DFT results

K2SnCl6 (space group P4/mnc), on the lattice of K2SnBr6 by PBE -> calculated band gap 2.8 eV
Ti3HfO8 (space group P-4m2), +6.75% shear strain between [110] and [001] by GW (G0W0 from PBEsol) (remark: doubtful: the cells may differ in a second way, such as a distortion that only some of them made, so their differences needn't come from the stated change) -> calculated band gap 3.8 eV